Simulation summary

[DFT (r2SCAN)] FeP4 (C2/c, no. 15): electron effective mass me* at 20° from c = 0.69 m₀, me* along b = 0.81 m₀, CB effective mass me* at 20° from the a* direction = 1.1 m₀
[DFT (r2SCAN)] monazite-type CaSeO4 (P21/c): effective electron mass along a* = 0.55 m₀, me* along b = 0.57 m₀, effective mass of electrons along the crystallographic c axis = 0.62 m₀
[r²SCAN+U] Cs3VOF5 (I4mm, no. 107): effective mass of conduction electrons within the a–b plane = 7.8 m₀, effective mass of electrons along the crystallographic c axis = 6.0 m₀
[r²SCAN+rVV10] RbLiErCl5 (C2/c, no. 15): electron effective mass me* at 5° from c = 0.65 m₀, CB effective mass me* at 5° from the a* direction = 4.5 m₀, me* along b = 15 m₀
[r²SCAN+rVV10] C11H12N4S2 (P-1, no. 2): electron effective mass me* at 8° from c = 1.6 m₀, CB effective mass me* at 14° from the a* direction = 4.0 m₀, conduction-band effective mass 7° off the ac-plane normal = 15 m₀
[r²SCAN+rVV10] C2H6N8O3Pb (P21/c, no. 14): electron effective mass along a direction 5° from the reciprocal axis c* = 3.2 m₀, me* along b = 3.3 m₀, me* at 5° from a = 12 m₀
[r²SCAN+rVV10] RbBr2Cl (R3m, no. 160): effective mass of conduction electrons within the a–b plane = 4.6 m₀, effective mass of electrons along the crystallographic c axis = 0.47 m₀
[DFT (r2SCAN)] Ca3GaN3 (P21/c, no. 14): electron m* at 26° relative to [101] = 0.34 m₀, electron effective mass perpendicular to that direction = 0.31 m₀
[DFT (r2SCAN)] Ba3Y2WO9 (Immm, no. 71): electron mass parallel to the a-axis = 0.60 m₀, effective mass of electrons along the crystallographic c axis = 4.8 m₀, me* along b = 38 m₀
[DFT (r2SCAN)] SmTbY2N4 (P2/m, no. 10): me* along b = 0.19 m₀, me* along [10−1] = 0.19 m₀, me* along [101] = 0.20 m₀
[r²SCAN+rVV10] LiTlOsCl6 (P-31c, no. 163): effective mass of conduction electrons within the a–b plane = 49 m₀
[DFT (r2SCAN)] Sr2AcPaN4 (P2/m, no. 10): me* at 5° from a = 0.41 m₀, electron effective mass along a direction 5° from the reciprocal axis c* = 0.58 m₀, me* along b = 0.66 m₀
[DFT (r2SCAN)] SrTcTeO6 (P312, no. 149): effective mass of conduction electrons within the a–b plane = 2.0 m₀, effective mass of electrons along the crystallographic c axis = 16 m₀
[DFT (r2SCAN)] NaGaS2 (I-42d, no. 122): effective mass of conduction electrons within the a–b plane = 0.32 m₀, effective mass of electrons along the crystallographic c axis = 0.33 m₀
[r²SCAN+rVV10] RbCaScCl6 (P-31c, no. 163): effective mass of conduction electrons within the a–b plane = 40 m₀
[r²SCAN+rVV10] LiIn2NpCl6 (C2/m, no. 12): me* at 13° from a = 1.1 m₀, me* along b = 2.3 m₀, electron effective mass along a direction 13° from the reciprocal axis c* = 6.1 m₀
[r²SCAN+rVV10] CsLi2BiI6 (R-3, no. 148): effective mass of conduction electrons within the a–b plane = 2.2 m₀, effective mass of electrons along the crystallographic c axis = 3.6 m₀
[r²SCAN+rVV10] BH3Se (Pmc21, no. 26): electron mass parallel to the a-axis = 0.62 m₀, me* along b = 0.69 m₀, effective mass of electrons along the crystallographic c axis = 0.78 m₀
[r²SCAN+U] Co3PaO6 (P-1, no. 2): electron effective mass me* at 16° from c = 1.1 m₀, electron m* at 11° relative to [11−1] = 2.8 m₀, electron m* at 8° relative to [1−10] = 23 m₀
[r²SCAN+rVV10] La3BiTe6 (Cmc21, no. 36): electron mass parallel to the a-axis = 0.40 m₀, me* along b = 0.52 m₀, effective mass of electrons along the crystallographic c axis = 1.0 m₀
[r²SCAN+U+rVV10] Na3Li3MnBr8 (R-3m, no. 166): effective mass of conduction electrons within the a–b plane = 11 m₀, effective mass of electrons along the crystallographic c axis = 15 m₀
[r²SCAN+rVV10] C12H12CdI2N2 (C2/c, no. 15): effective mass of electrons along the crystallographic c axis = 2.1 m₀
[DFT (r2SCAN)] Cu2MnSiSe4 (I-42m, no. 121): effective mass of conduction electrons within the a–b plane = 0.37 m₀, effective mass of electrons along the crystallographic c axis = 0.48 m₀
[r²SCAN+U] MnP4O12 (P21, no. 4): electron mass parallel to the a-axis = 3.5 m₀, me* along b = 34 m₀
[DFT (r2SCAN)] Ca3Al2P4 (Pnnm, no. 58): effective mass of electrons along the crystallographic c axis = 0.14 m₀, me* along b = 1.2 m₀, electron mass parallel to the a-axis = 1.6 m₀
[r²SCAN+U] Mn2VO4 (P1): electron m* at 8° relative to [1−10] = 13 m₀, electron m* at 8° relative to [110] = 26 m₀
[r²SCAN+rVV10] Ba2AgP (R-3m): effective mass of conduction electrons within the a–b plane = 0.35 m₀, effective mass of electrons along the crystallographic c axis = 0.41 m₀
[DFT (r2SCAN)] CeGdCu2O2S2 (P4mm): effective mass of conduction electrons within the a–b plane = 0.85 m₀
[DFT (r2SCAN)] Mg5MnSe6 (C2/m, no. 12): electron m* at 13° relative to [10−1] = 0.31 m₀, electron effective mass perpendicular to that direction = 0.32 m₀
[r²SCAN+U] MnVO4 (Pc, no. 7): me* along b = 1.1 m₀, electron m* at 6° relative to [101] = 1.5 m₀, electron m* at 3° relative to [10−1] = 5.2 m₀
[DFT (r2SCAN)] HgHF3 (P21/c): effective mass of electrons along the crystallographic c axis = 0.36 m₀, me* along b = 0.46 m₀, effective electron mass along a* = 0.55 m₀
[DFT (r2SCAN)] Cs3Nb5O14 (P31m, no. 157): effective mass of conduction electrons within the a–b plane = 1.1 m₀, effective mass of electrons along the crystallographic c axis = 35 m₀